With DD-PBE0 on HSE06 geometries, we obtain for the vacancy-Ta pair (v<sub>Sn</sub>–Ta<sub>Sn</sub>) in rutile SnO<sub>2</sub> (charge -2, spin 1/2, about C1 symmetry, nucleus: Sn with 6 O at 2.06 to 2.08 Å, 3.57 Å from the atom with the most spin) (remark: the isotropic part lacks core polarization) a Fermi contact term of the ¹¹⁹Sn hyperfine interaction of 23.0 MHz and an anisotropic part (A∥ − a)/2 of the ¹¹⁹Sn hyperfine interaction of -0.83 MHz.